monoclinic La4Sb3S(10-1) in P2/c
functional: r2SCAN
work function: 3.25 eV

monoclinic Ir3Ru2(311) in C2/c
functional: r2SCAN
work function: 5.25 eV

Ti6N5 in C2/m, (131) surface
functional: r2SCAN
work function: 2.88 eV

orthorhombic Pd4Sc3Y2Si6(013) in Immm
functional: r2SCAN
work function: 3.40 eV

orthorhombic PtMg6(101) in Cmcm
functional: r2SCAN
work function: 3.54 eV

trigonal Hf6CO(0001) in P-31c
functional: r2SCAN
work function: 4.25 eV

tetragonal GdTe2(111) in P4/nmm
functional: r2SCAN
work function: 4.43 eV

TlAs in C2/m, (201) surface
functional: RPBE
work function: 3.43 eV

orthorhombic Sn3Zn2Ca3(130) in Cmcm
functional: r2SCAN
work function: 3.65 eV

TaRhSi in Pnma, (012) surface
functional: r2SCAN
work function: 4.44 eV

hexagonal Zr5Sb3S(10-11) in P6_3/mcm
functional: PBEsol
work function: 3.77 eV

tetragonal Ag4CuLa5(111) in P4/mmm
functional: r2SCAN
work function: 2.87 eV

orthorhombic Ga5AgRh6(132) in Cmmm
functional: r2SCAN
work function: 4.73 eV

Cr3Si-type AlNb3(111)
functional: r2SCAN+rVV10
work function: 3.93 eV

tetragonal CuZr4Si(211) in P4/mcc
functional: r2SCAN
work function: 3.98 eV

tetragonal Ga9Ru5Y2(112) in I4/mmm
functional: r2SCAN
work function: 3.77 eV

orthorhombic PtGe(210)
functional: r2SCAN
work function: 5.01 eV

hexagonal AlPtMg2(0001) in P6_3/mmc
functional: r2SCAN
work function: 3.06 eV

orthorhombic CoNdSi2(111) in Cmcm, spin polarisation off
functional: r2SCAN
work function: 4.03 eV

orthorhombic SnHf3C(130) in Cmcm
functional: r2SCAN
work function: 4.03 eV

hexagonal AlNi2Tb(10-12) in P6_3/mmc, spin polarisation off
functional: r2SCAN
work function: 3.66 eV

rhombohedral YCl(0001) in R-3m
functional: r2SCAN+rVV10
work function: 3.96 eV

HgSn3SbP in P21/m, (001) surface
functional: r2SCAN+rVV10
work function: 4.49 eV

orthorhombic AuBa(101) in Pnma
functional: r2SCAN
work function: 2.21 eV